Task: estimate the r²SCAN+rVV10 result for AlPtBa2 (R3m, no. 160) (remark: doubtful: it includes the strain energy of another functional's geometry).
Answer: formation energy -0.6 eV per atom

Q: What does PBEsol+D3(BJ) give for Ga4LaCa (F-43m, no. 216) (remark: doubtful: it includes the strain energy of another functional's geometry)?
A: The formation energy is -0.6 eV per atom.

Q: What does r²SCAN give for Sc2Ge2Te7 (C2/m, no. 12)?
A: The formation energy is -0.5 eV per atom.

Q: What does PBEsol give for FeCoRuGe (P3m1) (P3m1 order with 67% unlike pairs)?
A: The formation energy is -0.1 eV per atom.

Q: What does HSE06 give for PbSr5Se6 (P-31m, no. 162)?
A: The formation energy is -1.9 eV per atom.

Task: estimate the rVV10 result for C2H5F6N2Bi (P2_1/c, no. 14).
Answer: formation energy -1.0 eV per atom

Q: What does PET-OMat-S (machine-learned potential) give for Zn8NbMn3 (P3m1, no. 156)?
A: The formation energy is 0.0 eV per atom.

Task: estimate the HSE06 result for In2Zn5S8 (I-4m2, no. 119).
Answer: formation energy -0.8 eV per atom

Task: estimate the MACE-MPA-0 (machine-learned potential) result for Ru3MoNbV (P4mm, no. 99).
Answer: formation energy -0.1 eV per atom

Q: What does rMS-RPBEl give for C7H7NO2Te4 (P21/c) (remark: doubtful: it includes the strain energy of another functional's geometry)?
A: The formation energy is 0.1 eV per atom.

Task: estimate the MACE-MPA-0 (machine-learned potential) result for PdCoGe2Si2 (R-3m, no. 166).
Answer: formation energy -0.2 eV per atom

Task: estimate the GAM result for In3Al4AsBi6 (R3m, no. 160) (remark: doubtful: it includes the strain energy of another functional's geometry).
Answer: formation energy 0.4 eV per atom